First-principles data

PBEsol on HSE06 geometries gives the complex formed by interstitial lithium and an yttrium substitutional on hafnium in monoclinic HfO2 in P2_1/c, monoclinic (charge +1, spin 1/2, about C1 symmetry, nucleus: O with 3 Hf at 2.03 to 2.18 Å, 2.75 Å from the atom with the most spin) (remark: a lower, rearranged state exists) a ¹⁷O Fermi contact term of -5.44 MHz, a ¹⁷O anisotropic HFCC A_aniso (A∥ = A_iso + 2A_aniso) of -10.3 MHz and an atomic spin population (Voronoi partitioning) of 0.065 electrons.